First-principles data

With r2SCAN+rVV10, we obtain for Ag(001)/diamond-type C(111) a spacing of 2.41 Å.
Calculations on Cd(0001)/Ta$_3$N$_5$(011) with r2SCAN+rVV10 yield a spacing of 1.66 Å.
Calculations on Ti(0001)/Bi$_2$O$_3$($\bar{1}$01) with r2SCAN+rVV10 (remark: the interface didn't stay intact) yield a spacing of -0.28 Å.
Calculations on Ir(001)/Sc$_2$Si$_2$O$_7$(110) with r2SCAN+rVV10 yield a spacing of 1.99 Å.
With r2SCAN+rVV10, we obtain for Ba(110)/ZrC(110) a spacing of 2.17 Å.
Calculations on TiN(001)/TiO2-terminated SrTiO$_3$(001) with r2SCAN+rVV10 yield a spacing of 1.91 Å.
With r2SCAN+rVV10, we obtain for Ir(001)/NiGe(011) a spacing of 1.72 Å.
With r2SCAN+rVV10, we obtain for Ru(0001)/corundum-type Al$_2$O$_3$(0001) a spacing of 2.27 Å.